Computed values

* lead(II) zirconate (PbZrO3) (P4mm, no. 99): DFT-PBEsol lowest optical phonon at the zone centre (negative if imaginary) -57.73 cm⁻¹, mean electronic relative permittivity 6.200, long-wavelength refractive index (mean over directions) 2.490, birefringence (extraordinary less ordinary index) -0.073; vs observed: PbZrO3 (Pbam): electronic permittivity = 4.8, refractive index = 2.2 (at 589 nm, greatest principal value)